With r2SCAN meta-GGA, we obtain for rhombohedral RbBaIrH6 (rubidium barium iridium hydride) (R-3m) a density of 5.03 g/cm³, an energy above competing phases of -48 meV/atom and a cohesive energy of 3.29 eV/atom.